First-principles data

Y$_2$S$_2$Se in #71
functional: PET-OMAD-S (machine-learned potential)
V/N: 27 Å³ per atom